ScVMoO₇ [P-1] by r2SCAN+rVV10 => net magnetic moment 0.00 μB per atom
In₅Si₂ [C2/m] by r2SCAN => net magnetic moment 0.00 μB per atom
Hf₃WN₆ [Pcca] by r2SCAN => net magnetic moment 0.00 μB per atom
FeCo₃Ni₃B₃ [P6₃mc] by PBEsol => net magnetic moment 0.46 μB per atom